First-principles data

HSE06-D3(BJ) on r²SCAN+rVV10 geometries predicts that one N2 molecule on free-standing monolayer h-BN with a ten-atom hole (two fused rings) whose 8 rim atoms each carry one H (the relaxed defect's two sides differ, and one is called the upper, in its physisorption well on the way out below) has a computed HOMO–LUMO gap at the Γ point in a periodic sheet of 94 atoms of 5.21 eV.